DFT results

Within PBEsol, the (0001) surface of YPt2Pd3 (R-3m) (7.0 Å film) is found to have a work function of 4.3 eV.
The (11-20) surface of FeCoNi2 (P-3m1) (6.2 Å film) was studied in optB88-vdW, where its average DOS within approximately ±0.2 eV of the Fermi level equals 1.199 states/eV per atom, its degree of spin polarisation around EF equals -72.69 % and its max. atomic spin moment ms equals 3.092 μB.